Calculated properties

Q: What does r²SCAN+rVV10 give for Fm-3m HgF2(100) on Cmcm InVO4(011)?
A: The work of separation (WoS) is 1.47 J/m^2, the closest atomic contact across the interface is 2.08 Å and the interface dipole Δ is 0.109 eV.